Computed values

compound, symmetry, system, theory, result, experiment
TiCaSb2, R3m, "(11-20) face, 4.0 Å thick film", DFT-HSE06, calculated smallest direct gap 1.154 eV, -
Pb2MgSSe2, Imm2, "(0 1 0) face, 5.9 Å thick film", DFT-r2SCAN, calculated smallest direct gap 2.055 eV, -
ZrSnSe4, P2/c, -, HSE06+D3, calculated smallest direct gap 1.093 eV, -
ordered ZnS0.4Se0.2Te0.4, R3m, "(11-20) face, 4.0 Å thick film", DFT-PBEsol, calculated smallest direct gap 2.712 eV, -
TiMoVO6, P42nm, "(100) surface, 9.4 Å film", DFT-HSE06, calculated smallest direct gap 0.576 eV, -
Te2O3F2, P-1, -, HSE06+D3, calculated smallest direct gap 4.906 eV, -
GaInSe3, Cc, "(0 1 0) face, 6.0 Å thick film", DFT-HSE06, calculated smallest direct gap 2.463 eV, -
Bi2Sb4Se4Te5, Cm, "sheet, 1 layer", DFT-r2SCAN, calculated smallest direct gap 0.892 eV, -
Cu2SnS2Se, Cmc21, "(110) surface, 17.3 Å film", N12-SX, calculated smallest direct gap 0.621 eV, -
ordered In0.5Ga0.5As, P-4m2, "(1 0 0) face, 10.4 Å thick film", DFT-HSE06, calculated smallest direct gap 1.328 eV, "In0.5Ga0.5As (alloy, F-43m): band gap = 0.72 eV (polycrystal, 300 K, direct, n = 5e16 to 2.5e18 cm-3, photoconductivity)"
ordered InAs0.4Sb0.6, Imm2, -, HISS, calculated smallest direct gap 0.375 eV; hole mass (harmonic mean over directions) 0.065 m_e, "InAs0.4Sb0.6 (alloy, F-43m): optical gap = 0.1 eV (298 K, approximate composition of gap minimum; may be raised by Moss-Burstein shift, optical absorption)"
SiSn, P4322, "(001) surface, 7.4 Å film, hydrogen-capped", LAK, calculated smallest direct gap 2.087 eV, -